Calculated properties

We ran r2SCAN on r2SCAN+rVV10 geometries on an unsupported r-HfO2(111) film (R3, 2 cation layers) (Miller indices based on a 5.1 × 5.1 × 5.1 Å unit cell, unpassivated, surfaces named according to the polarization before relaxation) (remark: not checked against measurements; the film left that phase as it relaxed, and what it became depends on the search) and found that its excess energy per surface area (mean of both faces, relative to the crystal) is 1.105 J/m², its energy relative to the bulk monoclinic (P21/c) phase is 963.3 meV per cation and its vacuum level at the polarization's positive face minus that at its negative face is 0.00 eV.
We ran one-shot HSE06 on r2SCAN+rVV10 orbitals and geometries on a freestanding (101)-oriented ZrO2 thin film 8 cation layers thick, cut from the ferroelectric orthorhombic Pca2_1 phase (1 HCl added per 37 Å² cell on each of the two surfaces, polar c axis, (+) and (−) faces those of the as-cut slab) (remark: not checked against measurements; the film left that phase as it relaxed, and what it became depends on the search) and found that its excess energy per surface area (mean of both faces, relative to the crystal and free HCl at 0 K) is 0.578 J/m², its energy relative to the bulk monoclinic (P21/c) phase and free HCl at 0 K is 229.7 meV per cation and its energy change from the bare film (per HCl taken up, negative if favorable) is -2.781 eV.
We ran r2SCAN+rVV10 on a freestanding (001)-oriented Hf0.5Zr0.5O2 thin film 6 cation layers thick, cut from the ferroelectric orthorhombic Pca2_1 phase (polar axis c, Hf and Zr in alternate planes, at -1.5% biaxial strain, bare, faces named by its polarization as cut) (remark: not checked against measurements; the film left that phase as it relaxed, and what it became depends on the search) and found that its excess energy per surface area (mean of both faces, relative to the equally strained crystal) is 1.737 J/m², its energy relative to the bulk monoclinic (P21/c) phase without strain is 526.6 meV per cation and its vacuum level at the polarization's positive face minus that at its negative face is 0.00 eV.